DFT results

According to DFT (LDA), a neutral In-on-Ga antisite (site 3 of 3) in InGaAsSb (space group Pmm2) (24-atom cell) has a theoretical gap between filled and empty levels of 0.000 eV.

At the DFT-r2SCAN level, Ni substituting for In in hexagonal InGaO3 (space group P63/mmc) (1 in 6) shows a net spin moment of the cell of 1 μB and a largest spin moment on one atom of 1.026 μB.

At the MACE-MPA-0 (machine-learned potential) level, ordered Cs2S0.5Se0.5 (space group R-3m, no. 166) shows a shear modulus (Hill average) of 8.83 GPa, a Young's modulus (Hill average) of 22.79 GPa, an elastic constant C11 of 33.80 GPa, an elastic constant C12 of 13.71 GPa, an elastic constant C13 of 12.36 GPa and an elastic constant C33 of 22.62 GPa.

According to DFT-PBEsol, Nb substituting for Al in τ-MnAl (space group P4/mmm) (25% Nb) has a density of states within about 0.4 eV of the Fermi level of 0.802 states/eV per atom, a spin polarisation near the Fermi level of -69.62 %, a net spin moment of the cell of 5.961 μB and a largest spin moment on one atom of 1.607 μB.

At the vdW-DF3-opt2 level, Al1 Ga4 N3 P2 (space group C2, no. 5) shows a hole mass (harmonic mean over directions) of 0.320 m_e.

At the HISS level, Ni2 Pb3 Sn1 Zn1 (space group Cm, no. 8) shows a theoretical band gap of 0.00 eV.

According to DFT-r2SCAN, a boron-for-carbon substitution (site 2 of 3) in C5 Nb1 Si4 (space group I-4m2, no. 119) (1 in every 25 substituted) has a density of states within about 0.4 eV of the Fermi level of 0.264 states/eV per atom.

According to GAM, Co4Pt4Ni (space group I4/mmm) has a net magnetic moment of 1.13 μB per atom.

At the OFR2 level, neutral nitrogen on the arsenic site in As1 B3 N1 P1 (space group Cm, no. 8) (24-atom simulation cell, with respect to the elemental phases) (remark: doubtful: it includes the strain energy of another functional's geometry) shows a formation energy of -0.71 eV.

At the r2SCAN+rVV10 level, Ag1 Ni1 S4 (space group P2/c, no. 13) shows a density of states within about 0.4 eV of the Fermi level of 0.560 states/eV per atom.

According to HISS, Ca1 Ge1 Pt1 (001) (space group P21/c, no. 14) (3.5 Å thick) has a theoretical band gap of 0.00 eV.

At the DFT-r2SCAN level, ordered IrBiTe0.25S0.75 (space group R3, no. 146) shows a mean electron effective mass of 0.43 electron masses.

According to MS-B86bl, Sc2ZrAl6 (space group P6/mmm) has a density of states within about 0.4 eV of the Fermi level of 0.361 states/eV per atom.

According to DFT-r2SCAN, a neutral missing indium atom in Au1 Hf1 In1 (space group I4/mmm, no. 139) (30-atom simulation cell, with respect to the elemental phases) has a formation energy of 1.43 eV.

At the DFT-r2SCAN level, Cu1 S1 Te1 Y1 (010) (space group P21/c, no. 14) (3.7 Å thick) shows a surface energy of 0.62 J/m².

At the PET-OMat-S (machine-learned potential) level, neutral antimony on the hafnium site (15-fold site) in Hf10 Pt1 Sb5 (space group C2, no. 5) (32-atom simulation cell, with respect to the elemental phases) shows a formation energy of 1.32 eV.